Calculated properties

With r2SCAN + T-matrix and Boltzmann transport, we obtain for B on Zn's site in ZnInGaO4 (R3m) (ordered model, charge +1, no free-carrier scattering, 1e20 defects/cm³) (remark: this method missed its lab check on dopants that give free carriers; the defect's scattering is probably a little low; the real, disordered material conducts heat much less well) a mode-averaged phonon-defect scattering rate at ν = 1 THz of 0.54 ns⁻¹ and a mode-averaged phonon-defect scattering rate at ν = 1.5 THz of 4.7 ns⁻¹.
With PBEsol (partly with r2SCAN force constants) + T-matrix and Boltzmann transport, we obtain for interstitial Na in C (Fd-3m) (charge -1, no free-carrier scattering, 1e20 defects/cm³) (remark: the same calculation in r2SCAN missed its lab check on dopants that give free carriers; from a small supercell, whose images affect the defect strongly) a mode-averaged phonon-defect scattering rate at ν = 4 THz of 2.5 ns⁻¹, a mode-averaged phonon-defect scattering rate at ν = 6 THz of 29 ns⁻¹, a mode-averaged phonon-defect scattering rate at ν = 8 THz of 360 ns⁻¹, a mode-averaged phonon-defect scattering rate at ν = 12 THz of 200 ns⁻¹, a mode-averaged phonon-defect scattering rate at ν = 16 THz of 200 ns⁻¹ and a mode-averaged phonon-defect scattering rate at ν = 24 THz of 210 ns⁻¹.